Formula  System  Theory  Remark  Mean Mo–Cl bond distance [Å]  min. intermol. Cl-Cl dist. [Å]  Minimum intermolecular Mo–Cl distance [Å]
solid Mo2Cl10  molecular crystal, space group C2/m, 3 formula units per primitive cell  rev-vdW-DF2  the crystal's electronic state is unsure  2.353  3.48  4.21